Calculated properties

r2SCAN run on As substituting for Si at the coincidence interface of Si-terminated NiSi2(111) with Si-terminated 3C-SiC(111), one solute atom per 1.13 nm², matched at 9:13 surface cells, rotated by 13.9°, SiC strained by 2.9% and 2.9% (remark: not checked against measurements; an idealized interface, with no sites tried inside the SiC; the conductor would break within itself first; includes a transfer of charge that parted faces wouldn't have) finished: free-surface segregation energy from a substitutional site in bulk NiSi2 (negative if bound) (solute on the SiC fracture surface) = -2.28 eV
PBE0-D3(BJ)//ωB97X-D3(BJ) run on formation of CrO(OH)Cl2I from CrO2Cl2 and HI via gas-phase addition (remark: not checked against measurements; hybrids probably favor this open-shell state too much) finished: reaction enthalpy at 298 K = -50.5 kJ/mol
HSE06-D3(BJ)//r2SCAN+rVV10 run on amorphous ZrF4, ligand transfer F* + Hhfac → hfac* + HF, which hands hfac to a top Zr atom (originally bonded to 6 F), 1.39 nm² cell (remark: r2SCAN+rVV10 missed its lab check on barriers; one site of one small amorphous model; the saddle may be that of another motion) finished: activation barrier (from the adsorbed state) = 0.67 eV, transition-state energy (relative to the separated reactants) = -0.33 eV, reverse barrier (from the adsorbed products) = 0.11 eV
LAK on r2SCAN geometries run on a-InGaZnO (In:Ga:Zn = 10:1:1), O atom (bonded to 3 In; 3.91 Å from the defect) at interstitial H (charge -1; as a hydroxyl; nearest metals Ga at 2.5 Å, In at 2.7 Å, In at 2.9 Å, In at 2.9 Å and In at 2.9 Å) (remark: such values missed their lab check; a learned potential made the glass; metals trap two of the electrons, and in HSE06 such forms are almost never as stable as charge +1) finished: quadrupole coupling C_Q of ¹⁷O = 4.22 MHz
RPBE//rev-vdW-DF2 run on NH2(ads) → NH(ads) + H(ads) on WSi2(112) (tetragonal, Si termination, N precoverage 7.2 nm⁻²), 1.24 nm² cell (remark: the surface itself rearranges) finished: activation barrier from the adsorbed reactant = 1.82 eV, reverse activation barrier from the separately adsorbed products = 1.64 eV, energy of the transition state less that on the clean surface, both relative to the gas = -0.16 eV
r2SCAN run on H_i defect in amorphous In-Ga-Mg oxide, cation ratio In:Ga:Mg = 1:1:1, charge 0, with H bonded to Mg at 2.31 Å, Mg at 2.39 Å, and 2.13 Å from the nearest O (remark: a learned potential made the glass) finished: Bader charge of H = -0.13 e
BEEF-vdW on rescaled rev-vdW-DF2 geometries run on subsurface interstitial B under the stepped Ir(211) surface, 1.4 B atoms/nm², most stable site up to 2.15 Å deep (remark: the same calculation in rev-vdW-DF2 missed its lab check on pure metals) finished: absorption energy (B taken from gaseous BH3 minus 3/2 H2, negative if exothermic) = -0.87 eV, energy relative to B on the surface = 1.03 eV
harmonic transition-state theory on r2SCAN+rVV10//rev-vdW-DF2 run on breakup of surface-bound Al(CH3)3 into adsorbed Al(CH3)2 and CH3 fragments on the (321) face of molybdenum already carrying 3.6 N(CH3)2 per square nanometer, 1.11 nm² cell (remark: the same calculation in rev-vdW-DF2 missed its lab check on clean surfaces' barriers; the layer rearranges into a higher form than its reference, and a lower one may exist; may be too fast, as any rise to the separated fragments isn't counted) finished: log10 of the reaction probability per collision from the gas (300 °C, if the layer doesn't block it) = -0.1
PBE0-D3(BJ)/SMD//B3LYP-D4 run on aqueous H2O2–F⁻ oxidation of the Si–H bond of Si(GeH3)3–H as a molecular model of SiGe, 3 further explicit waters, etchant at 1 mol/L, its parts already together, an alternative to the lowest path found, multistep oxidation (remark: this method missed its lab check) finished: Gibbs energy barrier at 25 °C (largest rise from the reactants or any minimum reached first) = 117.2 kJ/mol
rev-vdW-DF2 on r2SCAN+rVV10 geometries run on one Si atom on suspended 1H-MoS2 monolayer with a closest-spaced top–bottom pair of S vacancies (remark: barely checked against measurements) finished: binding energy (at its deepest site, against the free atom, positive if bound) = 4.14 eV
rev-vdW-DF2 run on SiHN(C(CH3)(NCH3))(CH3)* → SiN(C(CH3)(NCH3))(CH3)* + H* step on NiSi(010) (Ni/Si termination, axes b < a < c) (remark: this method missed its lab check) finished: activation barrier from the adsorbed reactant = 0.60 eV
PBEsol ΔSCF on r2SCAN geometries run on ZB indium(III) phosphide, Os substitutional on In (Os_In), charge +1, atom: P with 1 Os at 2.27 Å and 3 In at 2.64 Å, 2.3 Å from the defect (remark: such values missed their lab check, which had only other elements; one k-point can split like atoms by about 0.3 eV) finished: core-level P 2p binding-energy shift (relative to the perfect crystal) = 0.59 eV